CdMgSe2 (No. 26)
functional: r2SCAN and r2SCAN+rVV10
remark: signs depend on the cell's orientation
r33^ion: 0.23 pm/V
r23^ion: -0.21 pm/V
r51^ion: -0.27 pm/V
r42^ion: -0.07 pm/V
r13^ion: -0.11 pm/V

ZnCu2GeSe2S2 (No. 31)
functional: DFT-r2SCAN
c_V(298 K): 0.379 J/g·K

scheelite-type ZnCaF4, calculated at 300 K
functional: DFT-r2SCAN
phononic part of the thermal conductivity: 2.2 W/(m·K)
lattice thermal conductivity κ_pure of isotopically pure material: 2.2 W/(m·K)
phonon thermal conductivity for a grain size of 100 nm: 2.0 W/(m·K)
thermal diffusivity of the lattice: 0.76 mm²/s
volumetric heat capacity at constant volume: 2.83 MJ/(m³ K)
mode-heat-capacity-weighted average anharmonic linewidth as a percentage of frequency: 6.3

AlNiY3S7 (No. 173)
functional: DFT-r2SCAN
pressure coefficient dω/dp of the highest optical phonon: 6.7 cm-1/GPa
−d ln ω_max/d ln V: 0.93
minimum phonon Gruneisen parameter with a low-frequency cutoff of 50 cm-1: -1.1
elastic bulk modulus: 67 GPa

Mn2TiTe6 (C2/m)
functional: r2SCAN+rVV10
Mn-projected mean phonon frequency: 184 cm-1
Ti-projected mean phonon frequency: 167 cm-1
Te-projected mean phonon frequency: 95 cm-1

eldfellite (NaFeS2O8)
functional: DFT-HSE06
high-frequency dielectric constant: 2.84
index of refraction (n): 1.69
birefringence: 0.118
below-bandgap Fresnel reflectance: 0.065
electronic dipole polarizability: 13.4 Å³ per formula unit

cuprostibite (Cu2Sb)
functional: DFT-r2SCAN
√⟨u²⟩ per Cartesian component for Cu at 0 K: 0.049 Å
√⟨u²⟩ per Cartesian component for Sb at 0 K: 0.038 Å

Ca2Ga2GeO7 (P21), holes
functional: r2SCAN with spin–orbit coupling
remark: The holes are so heavy that they may hop rather than move in bands, which the calculation assumes
absolute Seebeck coefficient S(T = 600 K) at doping level N = 1e+18 cm⁻³: 789 μV/K
absolute Seebeck coefficient S(T = 600 K) at doping level N = 1e+19 cm⁻³: 591 μV/K
absolute Seebeck coefficient S(T = 600 K) at doping level N = 1e+20 cm⁻³: 393 μV/K
absolute Seebeck coefficient S(T = 600 K) at doping level N = 1e+21 cm⁻³: 202 μV/K

K6Ge2O7 (No. 14)
functional: DFT-r2SCAN
formation enthalpy: -1.88 eV atom⁻¹

Hf3N (P6322)
functional: PBEsol with spin–orbit coupling
TCR at 300 K: 0.37 % per K
electrical resistivity at 77 K: 10 μΩ-cm
ρ_wire (8 nm, 300 K, best of three axes): 61 μΩ-cm
current-weighted average electron MFP ⟨ℓ⟩ at 300 K: 6.8 nm
Drude scattering time τ at 300 K: 19 fs
κ_el at 300 K from the Wiedemann–Franz relation: 12 W/(m·K)

Sr7H12Cl2 (No. 174)
functional: DFT-r2SCAN
maximum TSM electromechanical coupling k²: 0.6 %
maximum e_31,f of a clamped film: 0.15 C m⁻²
maximum harvesting FOM (e_31,f)²/(ε_0ε_r): 0.28 GPa

LuHCl (No. 166)
functional: DFT-r2SCAN
resistivity ρ at 300 K: 94.0 μΩ-cm

Al2PbO4 (No. 40), calculated at 300 K
functional: DFT-r2SCAN
cubic-to-harmonic force ratio in percent at classical thermal displacements: 15
percentage contribution of four-phonon processes to the scattering of heat-carrying phonons: 22
wave-like tunneling share of κ_L in percent: 16

Ni4Ge3Si (No. 11)
functional: DFT-r2SCAN
Ni-projected mean phonon frequency: 196 cm-1
Ge-projected mean phonon frequency: 182 cm-1
Si-projected mean phonon frequency: 296 cm-1

Co6Ba4F19 (No. 5), calculated at 300 K
functional: r2SCAN+U
grain-interior phonon thermal conductivity parallel to a at 100 nm grain size: 1.6 W/(m·K)
single-grain lattice thermal conductivity κ_l (b axis, 100 nm grain): 1.4 W/(m·K)
lattice contribution to the thermal conductivity along c within one grain of size 100 nm: 1.6 W/(m·K)

VGaO4 (No. 63), mobile electrons
functional: HSE06 with spin–orbit coupling
absolute Seebeck coefficient S(T = 600 K) at doping level N = 1e+18 cm⁻³: -848 μV/K
absolute Seebeck coefficient S(T = 600 K) at doping level N = 1e+19 cm⁻³: -650 μV/K
absolute Seebeck coefficient S(T = 600 K) at doping level N = 1e+20 cm⁻³: -452 μV/K
absolute Seebeck coefficient S(T = 600 K) at doping level N = 1e+21 cm⁻³: -258 μV/K